Simulation summary

Within MS0, ThOI2 (R3m) is found to have a mean electron mass of 0.71 electron masses. tetragonal WRh4Al3 (I4/mmm) was studied in r2SCAN-L (remark: doubtful: it includes the strain energy of another functional's geometry), where its energy of formation equals -0.6 eV per atom.